compound; symmetry; method; remark; result; observed
Be2C; Fm-3m; the RPA on formation and cohesion (on r²SCAN's orbitals); -; "ΔE_f^RPA -0.37 eV atom⁻¹; cohesive energy E_coh from ACFDT-RPA 4.86 eV atom⁻¹"; formation enthalpy -27.96 kcal/mol (298.15 K), cohesive energy 5.12 eV per atom (cubic, atomization energy from thermochemical data at 298 K)
Ni5Ga2P; Pbam, no. 55; the RPA on formation and cohesion (on r²SCAN's orbitals); -; "ΔE_f^RPA -0.36 eV atom⁻¹; cohesive energy E_coh from ACFDT-RPA 4.12 eV atom⁻¹"; -
Sc2RhSi2; C2/m, no. 12; the RPA on formation and cohesion (on r²SCAN's orbitals); -; "ΔE_f^RPA -0.96 eV atom⁻¹; cohesive energy E_coh from ACFDT-RPA 5.45 eV atom⁻¹"; -
Si3B22C4; Cm, no. 8; the RPA on formation and cohesion (on r²SCAN's orbitals); -; "ΔE_f^RPA -0.04 eV atom⁻¹; cohesive energy E_coh from ACFDT-RPA 5.73 eV atom⁻¹"; -
Ca2TeBr2; P-3m1; the RPA on formation and cohesion (on r²SCAN's orbitals); -; "ΔE_f^RPA -2.13 eV atom⁻¹; cohesive energy E_coh from ACFDT-RPA 3.67 eV atom⁻¹"; -
2H-BaNiO3; -; the RPA on formation and cohesion (on r²SCAN's orbitals); -; "ΔE_f^RPA -1.89 eV atom⁻¹; cohesive energy E_coh from ACFDT-RPA 4.57 eV atom⁻¹"; -
FePSe; P21/c; the RPA on formation and cohesion (on r²SCAN's orbitals); -; "ΔE_f^RPA -0.48 eV atom⁻¹; cohesive energy E_coh from ACFDT-RPA 3.79 eV atom⁻¹"; -
YCoC2; Amm2, no. 38; the RPA on formation and cohesion (on r²SCAN's orbitals); from ferromagnetic hcp Co; ΔE_f^RPA -0.41 eV atom⁻¹; -